Simulation summary

Within r2SCAN meta-GGA, Ag2HgSnS4 (I-42m) is found to have an a-axis lattice constant of 5.755 Å, a c-axis lattice parameter of 11.94 Å, a theoretical density of 5.568 g/cc, a ⟨d_NN⟩ of 2.475 Å, a smallest first-neighbour distance of silver of 2.545 Å and a largest Ag–ligand distance in the first coordination shell of 2.545 Å. Measurements on Ag2HgSnS4 (orthorhombic) find a density of 5.774 g/cm³ (calculated from lattice parameters, X-ray).
NiAl5 (C2/m) was studied in r2SCAN meta-GGA, where its a-axis lattice constant equals 4.704 Å, its b-axis lattice constant equals 8.269 Å, its c-axis lattice parameter equals 4.730 Å, its theoretical density equals 3.703 g/cc, its ⟨d_NN⟩ equals 2.696 Å and its angle between the a and c axes of the conventional cell equals 109.4 °.
Within r2SCAN meta-GGA, ZrNi2P2 (I4/mmm) is found to have an a-axis lattice constant of 3.692 Å, a c-axis lattice parameter of 9.458 Å, a theoretical density of 6.968 g/cc, a ⟨d_NN⟩ of 2.349 Å, a smallest first-neighbour distance of nickel of 2.225 Å and a largest Ni–ligand distance in the first coordination shell of 2.225 Å.
ScCoIr2B2 (Cccm) (-1% equibiaxial strain in (010)) was studied in r2SCAN meta-GGA, where its a-axis lattice constant equals 5.132 Å, its b-axis lattice constant equals 9.324 Å, its c-axis lattice parameter equals 5.954 Å, its theoretical density equals 11.89 g/cc, its ⟨d_NN⟩ equals 2.256 Å and its smallest first-neighbour distance of scandium equals 2.966 Å.
Within r2SCAN meta-GGA, BaMg2Cu2 (I4/mmm) (+1.5% uniaxial strain parallel to [001]) is found to have an a-axis lattice constant of 4.376 Å, a c-axis lattice parameter of 12.37 Å, a theoretical density of 4.390 g/cc, a ⟨d_NN⟩ of 2.864 Å, a smallest first-neighbour distance of barium of 3.369 Å and a largest Ba–ligand distance in the first coordination shell of 3.787 Å.
Within HSE06 hybrid DFT, In2Al2NP3 (Pmm2) is found to have an a-axis lattice constant of 3.881 Å, a b-axis lattice constant of 7.662 Å, a c-axis lattice parameter of 5.348 Å, a theoretical density of 4.078 g/cc, a ⟨d_NN⟩ of 2.208 Å and a smallest first-neighbour distance of phosphorus of 2.359 Å.
TiSnS2Se2 (P1) was studied in r2SCAN+D3(BJ), where its a-axis lattice constant equals 3.592 Å, its b-axis lattice constant equals 6.407 Å, its c-axis lattice parameter equals 7.005 Å, its theoretical density equals 4.678 g/cc, its ⟨d_NN⟩ equals 2.512 Å and its Ti–neighbour distance averaged over the 6 closest atoms equals 2.523 Å.
Ir5Ni (P4/mmm) (+2% biaxial strain in the (110) plane) was studied in r2SCAN meta-GGA, where its a-axis lattice constant equals 2.715 Å, its c-axis lattice parameter equals 11.35 Å, its theoretical density equals 20.25 g/cc, its ⟨d_NN⟩ equals 2.649 Å, its smallest first-neighbour distance of nickel equals 2.598 Å and its largest Ni–ligand distance in the first coordination shell equals 2.715 Å.